Computed values

Within r²SCAN+rVV10, the removal of one surface atom as ZnCl2(g) on Cl-substituted a-InGaZnO4 (initially bare, 7.7 O nm⁻² replaced, 2 Cl for each) (1.16 nm² cell) (remark: not checked against measurements; a rebuilt layer, which a real surface needn't reach; an upper bound; one patch of a glass that a learned potential made) is found to have a lowest removal energy found among the sites, with any ligands supplied by the surface of 1.66 eV.

Sb on the Y site in cubic Y2O3 in Ia-3 (charge +1, spin 1/2, on the Y site with 6 O at a mean 2.28 Å, about C3 symmetry, nucleus: Y with 6 O at 2.27 to 2.31 Å, 5.3 Å from the atom with the most spin, mean of 3 alike) was studied in DD-PBE0 on HSE06 geometries (remark: this charge is never the stable one; the isotropic part lacks core polarization), where its ⁸⁹Y isotropic hyperfine coupling constant equals -1.18 MHz and its ⁸⁹Y dipolar hyperfine coupling constant T (A∥ = A_iso + 2T) equals -0.05 MHz.

Within ωB97X-D3(BJ), gaseous Ti(iPr-amd)Cl3 (iPr-amd: N,N'-diisopropylacetamidinate) is found to have a permanent dipole moment of 7.13 D.

Within r²SCAN on HSE06 geometries, Fe on the Ga site paired with interstitial F in hexagonal GaN (charge -1, spin 5/2, about Cs symmetry, nucleus: Ga with 4 N at 1.94 to 1.96 Å, 3.2 Å from the atom with the most spin, mean of 3 alike) (remark: the isotropic part lacks core polarization; in a test radical the isotropic part was over 25% off the all-electron value) is found to have a Fermi contact term for ⁶⁹Ga of 7.85 MHz and an axial hyperfine coupling constant b of ⁶⁹Ga (with A∥ = a + 2b) of 0.95 MHz.

the gas-phase protolysis B(CH3)3 + N2H4 → B(CH3)2(NHNH2) + CH4 was studied in PBE0-D3(BJ)//ωB97X-D3(BJ), where its enthalpy change of the reaction at 298 K equals -136.0 kJ mol⁻¹.

Within r²SCAN+rVV10 on rescaled rev-vdW-DF2 geometries, Sc_Pt in PtSi(011) (Si-terminated, site depth 1.0 Å) (axes b < a < c, Sc relaxes off the site) (remark: the same calculation in rev-vdW-DF2 missed its lab check on pure metals) is found to have a formation energy of substitutional Sc on the Pt site (referenced to the elemental solids) of -0.14 eV and a ΔE_seg (this site minus the equivalent site at 4.0 Å depth) of -0.63 eV.

the reaction Mo((CH3)3CN)2(N(CH3)2)2* → Mo((CH3)3CN)2(CH3NCH2)(N(CH3)2)* + H* on Mo(321) precovered with 16.2 B per nm² (1.67 nm² cell) was studied in harmonic transition-state theory on rev-vdW-DF2 (remark: this method missed its lab check on clean surfaces' barriers; the barrier may be far too high, as the path may not begin at the reactant's lowest pose; only an estimate, as no saddle converged; may be too fast, as any rise to the separated fragments isn't counted), where its log10 of the reaction probability per incident gas molecule at 300 °C equals 0.0.

Si–Br bond scission by OH⁻(aq) in the Si(SiH3)3–Br cluster representing a halogen-etched Si surface (3 further explicit waters, etchant at 1 mol/L, direct path with no adduct) was studied in ωB97M-V/C-PCM//B3LYP-D4 (remark: this method missed its lab check; the change with temperature is unreliable; rough, as its top isn't a saddle), where its common logarithm of the transition-state theory (TST) rate per bond per second in 1 molar etchant at 80 °C equals 6.0.